Simulation summary

We ran optB86b-vdW on SiGe₂P₄ (Fd3̄m) (remark: doubtful: it includes the strain energy of another functional's geometry) and found that its ΔH_mix relative to Ge₃P₄ (Fd3̄m) and Si₃P₄ (Fd3̄m) is 42.16 meV atom⁻¹. When Si2GeP4 (Imma) is calculated with optB86b-vdW (remark: doubtful: it includes the strain energy of another functional's geometry), the ΔH_mix relative to Ge₃P₄ (Fd3̄m) and Si₃P₄ (Fd3̄m) is 23.01 meV atom⁻¹.